| Compound | Space group | Case | Method | Result |
|---|---|---|---|---|
| Cd4HgZnSe6 | P3m1, trigonal | - | GGA-PBEsol | volume 27.3 Å³ per atom |
| Sb4AsPS4 | Cm, monoclinic | - | r²SCAN+D3(BJ) | volume 24.0 Å³ per atom |
| La2YO3 | P-3m1 | +1.2% biaxial strain in the (0001) plane | MACE-MPA-0 (machine-learned potential) | volume 16.0 Å³ per atom |
| ScZrSnN | P63mc, hexagonal | - | r²SCAN | density 6.543 g/cm³; mean distance to the nearest neighbour 2.452 Å; lattice constant a 3.288 Å; lattice constant c 14.58 Å; mean distance from the Zr site to its 3 nearest neighbours 2.308 Å |